## alpha-cristobalite SiO2(101) with 4.9 surface NH2 sites/nm², reaction N-H* + Hf(NEtMe)4 → N-Hf(NEtMe)3* + HNEtMe (Hf(NEtMe)4 = tetrakis(ethylmethylamido)hafnium), 1.63 nm² cell
ωB97M-V//r2SCAN+rVV10 results
remark: not checked against measurements; the slab has a lower form; the surface is metastable, as it has a lower form
reaction energy (from the separated reactants to the adsorbed products): -1.39 eV
reaction energy (from the separated reactants to the separated products): -0.78 eV
desorption energy of the gaseous product: 0.61 eV

## amorphous HfO2 with 6.7 OH per nm², reaction [C4H7O2]* + HfCl4 → Cl* + [C4H7O2]HfCl3* at a full inhibitor layer of butanoic acid (bound by nPrCOOH + OH* → C4H7O2* + H2O; 5.0 per nm²), 1.19 nm² cell
optB88-vdW//r2SCAN+rVV10 results
remark: not checked against measurements; in the adsorbed product the ligand only bridges to the surface; one patch of a glass that a learned potential made
reaction energy (from the separated reactants to the adsorbed products): -0.25 eV

## bare TiN(100), reaction Cu(dmap)2 → Cu(dmap)* + dmap* (Cu(dmap)2 = bis(1-dimethylamino-2-propoxo)copper), 1.78 nm² cell
rev-vdW-DF2//r2SCAN+rVV10 results
remark: not checked against measurements; a structure isn't fully relaxed
reaction energy (from the separated reactants to the adsorbed products): -3.80 eV